| Compound | Case | Theory | Remark | Result |
|---|---|---|---|---|
| a shorted capacitor of wurtzite Al0.67Sc0.33N (0001) between Mo(110) electrodes | 8 cation planes thick, ordered alloy with zigzag chains of the rarer cation, bcc Mo strained to fit the film, abrupt single-domain model, with Al in place of the metal of the electrode's first plane at its top interface, polarized toward the top interface, planes counted from the interface that the polarization points away from | r2SCAN+rVV10 | not checked against measurements; an electrode reconstructed | LDOS at EF (cation plane 7) 0.0081 per eV per cation; LDOS at EF (cation plane 8) 0.053 per eV per cation |
| a shorted capacitor of wurtzite Al0.75Sc0.25N (0001) between V(110) electrodes | 8 cation planes thick, ordered alloy with zigzag chains of the rarer cation, bcc V strained to fit the film, single domain, planes counted from the interface that the polarization points away from | r2SCAN+rVV10 | not checked against measurements; the electrode is strained by up to 5.3%; an interface reacted | LDOS at EF (cation plane 7) 0.015 per eV per cation; LDOS at EF (cation plane 8) 0.061 per eV per cation |
| a shorted capacitor of tetragonal (P4mm) BaTiO3 (001) between O-ended IrO2(110) electrodes | 11 cation planes thick, ending in TiO2, rutile IrO2 strained to fit the film, abrupt single-domain model, polarity named as it started, planes counted from the interface that the polarization points away from | r2SCAN+rVV10 | not checked against measurements; the film didn't stay uniform, so its phase and any polarization are only the starting ones | LDOS at EF (cation plane 7) 4e-05 per eV per cation; LDOS at EF (cation plane 8) 7.8e-06 per eV per cation; LDOS at EF (cation plane 9) 0.00062 per eV per cation; LDOS at EF (cation plane 10) 0.00055 per eV per cation; LDOS at EF (cation plane 11) 0.042 per eV per cation |
| short-circuited W(110)/Hf0.5Zr0.5O2(001)/W(110) capacitor with a polar Pca2_1 film | 8 cation planes thick, ordered alloy, bcc W strained to fit the film, single domain, polarization counted from cubic fluorite, with Ga in place of all the outermost cations and 1/2 O removed for each outermost cation at its top interface, polarized away from the top interface, planes counted from the interface that the polarization points away from | r2SCAN+rVV10 | not checked against measurements; an interface reacted | LDOS at EF (cation plane 7) 0.0093 per eV per cation; LDOS at EF (cation plane 8) 0.22 per eV per cation |
| short-circuited TiN(111)/wz-Al0.67Sc0.33N(0001)/TiN(111) heterostructure with each electrode terminated by its Ti plane | 8 cation planes thick, ordered alloy with zigzag chains of the rarer cation, rock-salt TiN strained to fit the film, abrupt single-domain model, with Hf in place of all the outermost cations at its top interface, polarized toward the top interface, planes counted from the interface that the polarization points away from | r2SCAN+rVV10 | not checked against measurements; the electrode is strained by up to 5.6% | LDOS at EF (cation plane 7) 0.015 per eV per cation; LDOS at EF (cation plane 8) 0.28 per eV per cation |
| short-circuited CoSi2(001)/Hf0.5Zr0.5O2(001)/CoSi2(001) capacitor with a ferroelectric Pca2_1 film and Si-terminated electrodes | 8 cation planes thick, ordered alloy, fluorite-type CoSi2 strained to fit the film, abrupt single-domain model, polarization counted from cubic fluorite, with 1/2 H added for each outermost cation at its top interface, polarized away from the top interface, planes counted from the interface that the polarization points away from | r2SCAN+rVV10 | not checked against measurements; the electrode is strained by up to 5.1% | LDOS at EF (cation plane 7) 0.0056 per eV per cation; LDOS at EF (cation plane 8) 0.17 per eV per cation |
| short-circuited ZrB2(0001)/Zn0.67Mg0.33O(0001)/ZrB2(0001) capacitor with a wurtzite film and B-terminated electrodes | 8 cation planes thick, ordered alloy with zigzag chains of the rarer cation, AlB2-type ZrB2 strained to fit the film, abrupt single-domain model, planes numbered from the interface P points away from | r2SCAN+rVV10 | not checked against measurements | LDOS at EF (cation plane 7) 0.0020 per eV per cation; LDOS at EF (cation plane 8) 0.031 per eV per cation |
| zero-bias junction of FE Hf0.5Zr0.5O2(001) (Pca2_1) with Ti-terminated TiN(111) on both sides | 8 cation planes thick, ordered alloy, rock-salt TiN strained to fit the film, abrupt single-domain model, polarization counted from cubic fluorite, with Ta in place of all the outermost cations and 1/2 O added for each outermost cation at its top interface, polarized toward the top interface, planes counted from the interface that the polarization points away from | r2SCAN+rVV10 | not checked against measurements | LDOS at EF (cation plane 7) 0.014 per eV per cation; LDOS at EF (cation plane 8) 0.28 per eV per cation |
| a shorted capacitor of polar (Pca21) Hf0.5Zr0.5O2 (001) between Ru(0001) electrodes | 8 cation planes thick, ordered alloy, hcp Ru strained to fit the film, abrupt single-domain model, polarization counted from cubic fluorite, polarized from bottom to top, with one O moved from the film's outermost layer into the electrode at the top interface, one per 79 Å², neutral cell, planes counted from the interface that the polarization points away from | r2SCAN+rVV10 | not checked against measurements; the electrode is strained by up to 5.9% | LDOS at EF (cation plane 7) 0.0067 per eV per cation; LDOS at EF (cation plane 8) 0.14 per eV per cation |
| short-circuited Pt/PbTiO3/Pt heterostructure (tetragonal P4mm film, all layers (001)-oriented) | 17 cation planes, PbO-terminated, fcc Pt strained to the film, abrupt single-domain model, all outermost cations at the top interface replaced by Ba, P pointing away from the top interface, planes numbered from the interface P points away from | r2SCAN+rVV10 | not checked against measurements | LDOS at EF (cation plane 7) 3.8e-07 per eV per cation; LDOS at EF (cation plane 8) 4e-07 per eV per cation; LDOS at EF (cation plane 9) 4.2e-07 per eV per cation; LDOS at EF (cation plane 10) 1.4e-06 per eV per cation; LDOS at EF (cation plane 11) 4.5e-06 per eV per cation; LDOS at EF (cation plane 12) 2.3e-05 per eV per cation |